Calculated properties

RbFeTe2 [C2/c]
functional: r2SCAN+SOC
MAE density: 0.24 MJ/m³
magneto-crystalline anisotropy energy E<sub>MCA</sub>: 0.21 meV per magnetic atom

MgMn2(PO4)2 [P1]
functional: r2SCAN+SOC
MAE density: 0.094 MJ/m³
magneto-crystalline anisotropy energy E<sub>MCA</sub>: 0.048 meV per magnetic atom